Calculated properties

## rhombohedral AlLaO<sub>3</sub>, Zn<sub>i</sub>
hybrid DFT (HSE06) results
remark: a lower state may be missing; a charge may not be stable; a further charge may be stable; this method missed its lab check
lowest stable charge state: -1 e

## bixbyite Dy<sub>2</sub>O<sub>3</sub>, B<sub>i</sub>
DD-RSH-CAM results
remark: a lower state may be missing; a charge may not be stable; this method missed its lab check
lowest stable charge state: -3 e

## monoclinic BiSbTe<sub>3</sub> (P2/m, monoclinic), In<sub>Sb</sub>, chemically ordered alloy
hybrid DFT (HSE06) results
remark: a further charge may be stable; a charge may not be stable; a lower state may be missing; this method missed its lab check
lowest stable charge state: -2 e

## monoclinic Al<sub>7</sub>N<sub>8</sub>Sc (Cm, monoclinic), Pb<sub>Al</sub>, ordered alloy, Wyckoff position 2a, coordinated by 4 N at an average distance of 1.91 Å
r²SCAN with HSE06 band edges results
remark: a charge may not be stable; this method missed its lab check
lowest stable charge state: -2 e

## MgZnSe2 (P-4m2), Re on Mg's site, an ordered alloy
hybrid DFT (HSE06) results
remark: a further charge may be stable
lowest stable charge state: 0.00 e

## InN, Pd<sub>In</sub>
r²SCAN with HSE06 band edges results
remark: a further charge may be stable; this method missed its lab check
lowest stable charge state: 0.00 e

## orthorhombic O<sub>3</sub>PbZr (Pbam, orthorhombic), Si<sub>Pb</sub>, Wyckoff site 4g, coordinated by 4 O atoms, average bond length 2.50 Å
hybrid DFT (HSE06) results
remark: a charge may not be stable; a lower state may be missing; the carriers may be the host's own
lowest stable charge state: -2 e

## anosovite-type N<sub>5</sub>Ta<sub>3</sub>, Re<sub>Ta</sub>, 8f position, CN = 6 (N), average neighbour distance 2.09 Å
r²SCAN with HSE06 band edges results
remark: a charge may not be stable
lowest stable charge state: -2 e

## cubic Al<sub>3</sub>As<sub>4</sub>In (P-43m, cubic), Mg<sub>i</sub>, chemically ordered alloy
DD-RSH-CAM results
remark: a further charge may be stable; a lower state may be missing; the guest may have taken a host atom's site; this method missed its lab check
lowest stable charge state: 0.00 e

## 2H-MoSe2 (P63/mmc), Ag on Mo's site
r²SCAN+rVV10 with HSE06 band edges results
remark: a further charge may be stable; a charge may not be stable
lowest stable charge state: -2 e

## triclinic Ge<sub>4</sub>S<sub>3</sub>Se (P-1, triclinic), P<sub>i</sub>, chemically ordered alloy
hybrid DFT (HSE06) results
remark: a lower state may be missing; a further charge may be stable; this method missed its lab check
lowest stable charge state: -1 e

## 2H-MoTe2 (P63/mmc), Gd on Mo's site
hybrid DFT (HSE06) results
remark: a charge may not be stable; not checked against measurements
lowest stable charge state: -3 e

## Al7BN8 (Cm), Au on B's site, an ordered alloy
hybrid DFT (HSE06) results
lowest stable charge state: -2 e

## HfO<sub>4</sub>Zr (P-1, triclinic), Pt<sub>Hf</sub>, chemically ordered alloy
hybrid DFT (HSE06) results
lowest stable charge state: -4 e

## fluorite CaF<sub>2</sub>, Br<sub>F</sub>
r²SCAN with HSE06 band edges results
remark: a further charge may be stable; a charge may not be stable
lowest stable charge state: -1 e

## rock-salt PbSe, Cl<sub>i</sub>
hybrid DFT (HSE06) results
remark: a lower state may be missing; this method missed its lab check
lowest stable charge state: -1 e

## monoclinic Al<sub>7</sub>GaN<sub>8</sub> (Cm, monoclinic), Pd<sub>Al</sub>, ordered alloy, Wyckoff position 2a, coordinated by 4 N at an average distance of 1.90 Å
hybrid DFT (HSE06) results
lowest stable charge state: -3 e

## tetragonal AlInP<sub>2</sub> (P-4m2, tetragonal), Mo<sub>i</sub>
r²SCAN with HSE06 band edges results
remark: a lower state may be missing
lowest stable charge state: 0.00 e

## tetragonal AlGaSb<sub>2</sub> (P-4m2, tetragonal), Pd<sub>Al</sub>, chemically ordered alloy
r²SCAN+rVV10 with HSE06 band edges results
remark: a charge may not be stable; a further charge may be stable
lowest stable charge state: -2 e

## CdI2-type HfS<sub>2</sub>, Bi<sub>S</sub>
hybrid DFT (HSE06) results
remark: a further charge may be stable; not checked against measurements
lowest stable charge state: -1 e

## trigonal FOY, Ni<sub>i</sub>
hybrid DFT (HSE06) results
remark: a lower state may be missing; this method missed its lab check
lowest stable charge state: -2 e

## orthorhombic Sb<sub>2</sub>Se<sub>3</sub> (Pnma, orthorhombic), C<sub>Sb</sub>, Wyckoff position 4c, coordinated by 5 Se at an average distance of 2.84 Å
DD-RSH-CAM results
remark: a charge may not be stable; this method missed its lab check
lowest stable charge state: -1 e